Q: What does PBEsol+DMFT give for a neutral V_Pt center in FePtNi2 (P4/mmm) (32-atom cell)?
A: The max. long-lived d moment (PM state) is 2.774 μB and the maximum instantaneous local moment of a d shell is 2.930 μB.

Task: estimate the PBEsol+DMFT result for a Ti_Si center in orthorhombic beryllium silicon nitride (Pna21) (1 in 8).
Answer: max. long-lived d moment (PM state) 0.009 μB and maximum instantaneous local moment of a d shell 1.304 μB